[DFT (PBEsol)] MoLuN3 [Ama2]: mean electron mass = 1.00 m_e
[DFT (r2SCAN)] Ba6Ni5O15 [R32], +2% biaxial strain in the (10-10) plane: volume = 14.3 Å³/atom
[r²SCAN+SOC] Rh5Ta [Cmmm], +1% biaxial strain in the (010) plane, other dimensions held: density of states within about 0.2 eV of the Fermi level = 0.764 states/eV per atom
[DFT (PBEsol)] HfMoZr2Si4 [Pmmm] (remark: without LO-TO splitting): top optical phonon = 377 cm-1
[DFT (PBEsol)] TiZrThO6 [Cm], -0.8% uniaxial strain along [100]: hole mass (harmonic mean over directions) = 1.549 m_e, energy relative to the unstrained cell = 0.409 meV/atom, uniaxial stress, positive in tension = -1.196 GPa
[DFT (r2SCAN)] ZrAuP2 [P4/nmm], on the lattice of CuZrP2: mean distance to the nearest neighbour = 2.596 Å, mean distance from the Au site to its 8 nearest neighbours = 2.601 Å
[DFT (PBEsol)] Co2Na5S4Br [I4mm] (remark: doubtful): hole mass (harmonic mean over directions) = 1.175 m_e
[PET-OMat-S+D3(BJ) (machine-learned potential)] In3Al4AsBi6 [R3m], +0.8% uniaxial strain along [0001]: volume = 33.6 Å³/atom
[SevenNet-0 (machine-learned potential)] CdLaPSe [R-3m], on the lattice of LaCdPS: shear modulus (Hill average) = 20.53 GPa, Young's modulus (Hill average) = 56.30 GPa, elastic constant C11 = 106.4 GPa, elastic constant C12 = 71.19 GPa, elastic constant C13 = 60.35 GPa, elastic constant C33 = 76.81 GPa
[rev-vdW-DF2] InB4P3Sb2 [R3m], on the lattice of InB4P3As2: reflectance at 589 nm = 38.06 %, refractive index at 589 nm = 2.748, extinction coefficient at 589 nm = 1.924, refractive index at 193 nm = 1.804, extinction coefficient at 193 nm = 2.972
[DFT (r2SCAN)] CuMnSc2Si4 [Amm2], -1.2% biaxial strain in the (001) plane: lattice constant a = 6.102 Å, lattice constant b = 3.877 Å, lattice constant c = 9.581 Å, density = 4.700 g/cm³, mean distance to the nearest neighbour = 2.456 Å, shortest distance from Si to its first shell of neighbours = 2.336 Å
[DFT (r2SCAN)] Pd2Sr2SiGe5 [Amm2]: energy of formation = -0.56 eV/atom
[PBEsol+U+SOC] CrMgRbBr6 [P312]: largest spin moment on one atom = 3.248 μB, largest orbital moment on one atom, in size = 0.019 μB
[DFT (r2SCAN)] BaFeS2O8 [P-3m1], +1.5% uniaxial strain along [0001], other dimensions held: net moment = 0.33 μB/atom
[mBEEF] Zr3Si [Pm-3m]: density of states within about 0.4 eV of the Fermi level = 1.004 states/eV per atom
[DFT (r2SCAN)] Hf3Co4Ga [P4/mmm] (remark: doubtful): volume = 14.8 Å³/atom
[SCAN] PtNiAl2 [I-4m2] (remark: doubtful: it includes the strain energy of another functional's geometry): energy of formation = -0.96 eV/atom
[r²SCAN+D3(BJ)] CO14 [R-3m]: median energy of the optical transitions = 9.509 eV
[DFT (r2SCAN)] Ta3MgN [Cmcm]: volume = 15.5 Å³/atom
[DFT (PBEsol)] MnFe5GeGa [Amm2], +1% uniaxial strain along [010]: density of states within about 0.2 eV of the Fermi level = 0.848 states/eV per atom, spin polarisation near the Fermi level = 13.36 %, largest spin moment on one atom = 2.177 μB, energy relative to the unstrained cell = 0.711 meV/atom, uniaxial stress, positive in tension = 1.951 GPa
[PET-OMat-S (machine-learned potential)] Mo2Co2Si3Ge [P4mm] (remark: without LO-TO splitting): top optical phonon = 330 cm-1
[DFT (PBEsol)] InFe2Hf [P4/mmm] (remark: doubtful): magnetocrystalline anisotropy (positive for an easy axis) = 0.026 meV/atom
[MACE-MPA-0 (machine-learned potential)] Al6Ba4O12Te [I-43m]: bulk modulus = 82 GPa
[MACE-MPA-0 (machine-learned potential)] RhCo [P4/nmm]: lowest optical phonon at the zone centre (negative if imaginary) = 126.8 cm⁻¹
[non-SCC DFTB+LJ (tight binding)] C8H10N2 [P2_1/c], at 6 GPa (remark: doubtful): mean electron mass = 5.80 m_e
[B1WC] CdHg3S2Se2 [Cmm2], on the lattice of Hg3ZnS2Se2 (remark: doubtful: the run may have ended in a false, metastable or unconverged electronic or spin state): median energy of the optical transitions = 3.499 eV
[N12] GaW2Ta [Ama2]: calculated band gap = 0.00 eV
[DFT (r2SCAN)] Ba3Mg2Cu2Bi4 [P-3m1], +1% biaxial strain in the (0001) plane: lattice constant a = 4.834 Å, lattice constant c = 17.76 Å, density = 6.579 g/cm³, mean distance to the nearest neighbour = 3.066 Å, shortest distance from Ba to its first shell of neighbours = 3.565 Å, longest distance from Ba to its first shell of neighbours = 3.659 Å
[DFT (PBEsol)] MgVRh4Ga2 [P4/mmm]: calculated band gap = 0.00 eV
[PET-OMat-S (machine-learned potential)] Co3CrS4 [P-43m]: energy of formation = -0.50 eV/atom
[SCAN] PtK2I3Br [Amm2]: volume = 39.4 Å³/atom
[MACE-MPA-0 (machine-learned potential)] Co6In5Al [Cmmm]: lowest optical phonon at the zone centre (negative if imaginary) = 85.69 cm⁻¹